DFT results

rev-vdW-DF2 gives Ta2WNb3C3N3 [P31m] a DOS near E_F (about ±0.4 eV) of 0.358 states/eV per atom.
PBE gives hexagonal ruthenium bromide RuBr₃ [P6₃/mcm, no. 193] (remark: doubtful) a DOS near E_F (about ±0.4 eV) of 0.625 states/eV per atom.
r2SCAN predicts that Ga substituting for Si (site 3 of 5) in Si5C2Ge3 [Cm] (1 in 15) has a DOS near E_F (about ±0.4 eV) of 0.127 states/eV per atom.
PBEsol predicts that orthorhombic Ti₂Pt₂GeSi [Pmn2₁, no. 31] (remark: doubtful: the average over energy may be far from the value at the Fermi level itself, and can even change the other way) has a DOS near E_F (about ±0.4 eV) of 0.443 states/eV per atom.
rSCAN gives niobium substituting for molybdenum in orthorhombic ordered W₀.₅Mo₀.₅ [Cmmm, no. 65] (with 25% niobium) a DOS near E_F (about ±0.4 eV) of 0.460 states/eV per atom.
PBEsol gives neutral copper on the indium site in hexagonal Ag₃Cu₂In intermetallic [P6̄m2, no. 187] (supercell of 24 atoms) a DOS near E_F (about ±0.4 eV) of 0.301 states/eV per atom.
LDA predicts that rhombohedral SnSb₂S₂Te₂ [R3̄m, no. 166] (remark: doubtful: the average over energy may be far from the value at the Fermi level itself, and can even change the other way) has a DOS near E_F (about ±0.4 eV) of 0.352 states/eV per atom.
BLYP predicts that cubic RbSbO₃ [Pm3̄m, no. 221] (remark: doubtful) has a DOS near E_F (about ±0.4 eV) of 0.207 states/eV per atom.
PBEsol gives tetragonal ordered Si₀.₅Sn₀.₂₅Ge₀.₂₅ [P4/mmm, no. 123] a DOS near E_F (about ±0.4 eV) of 0.557 states/eV per atom.
r2SCAN predicts that NiAs-type CrTe [P63/mmc] has a DOS near E_F (about ±0.4 eV) of 0.406 states/eV per atom, a spin polarisation of the electronic states near the Fermi level of 97.17 % and a max. atomic spin moment m_s of 3.856 μ_B. Experimentally, it has an ordered moment of 2.45 μB (NiAs type, for Cr).
LDA gives arsenic substituting for silicon (next to 1 Ni, 5 Pt and 2 Si) in monoclinic nickel platinum silicide NiPt₃Si₄ [Pm, no. 6] (with 25% arsenic) a DOS near E_F (about ±0.4 eV) of 0.342 states/eV per atom.
PBEsol predicts that zirconium substituting for calcium in rhombohedral calcium palladium germanide Ca₂Pd₃Ge [R3̄m, no. 166] (with 12.5% zirconium) has a DOS near E_F (about ±0.4 eV) of 0.469 states/eV per atom.